{"compound": "BaCuGa2(010) surface", "space_group": "Cmcm", "method": "RPBE", "remark": "relaxed again to a volume 9% larger than its try's", "C adsorption energy (RPBE) [eV]": 3.48}
{"compound": "cubic Nb3Sn(221) surface", "method": "r2SCAN", "vacuum work function [eV]": 3.9}